SbGaSe2Te [P3m1]
functional: rev-vdW-DF2
energy of formation: -0.25 eV/atom

GaBP2 [P3m1]
functional: vdW-DF-C09
mean electron mass: 0.31 m_e